{"formula": "rock-salt YN", "xc": "r²SCAN+rVV10", "density [g/cm³]": 5.87, "energy above competing phases [meV/atom]": -345, "cohesive energy [eV/atom]": 6.61, "experimental value": "density = 5.887 g/cm³ (X-ray), cohesive energy = 1197 kJ/mol (heats of formation)"}
{"formula": "CrB-type YSi", "sg": "Cmcm, No. 63", "xc": "r2SCAN", "density [g/cm³]": 4.47, "energy above competing phases [meV/atom]": -77, "cohesive energy [eV/atom]": 5.29, "states at Fermi level [per eV per atom]": 0.48, "experimental value": "density = 4.53 g/cm³ (X-ray)"}
{"formula": "NiAuSn", "sg": "Pnma", "xc": "r²SCAN+rVV10", "density [g/cm³]": 11.94, "energy above competing phases [meV/atom]": 15, "cohesive energy [eV/atom]": 4.18, "states at Fermi level [per eV per atom]": 0.42}
{"formula": "rhombohedral Ca3SiO5", "sg": "R3m, No. 160", "xc": "r2SCAN", "density [g/cm³]": 3.09, "energy above competing phases [meV/atom]": 52, "cohesive energy [eV/atom]": 6.04, "experimental value": "density = 3.139 g/cm³ (hatrurite, 298 K)"}
{"formula": "Ba3Al3N5", "sg": "P-1", "xc": "r²SCAN+rVV10", "density [g/cm³]": 5.29, "energy above competing phases [meV/atom]": 40, "cohesive energy [eV/atom]": 5.05}
{"formula": "CuTiF6 (copper titanium fluoride)", "sg": "P-1, No. 2", "xc": "r²SCAN+U+rVV10", "density [g/cm³]": 3.89, "energy above competing phases [meV/atom]": -25}
{"formula": "RbBaMnO4", "sg": "Pnma", "xc": "r²SCAN+U", "density [g/cm³]": 4.74, "energy above competing phases [meV/atom]": -29}
{"formula": "Pd7Zn intermetallic", "sg": "Fm-3m, No. 225", "xc": "revTPSS", "density [g/cm³]": 11.72, "states at Fermi level [per eV per atom]": 1.62}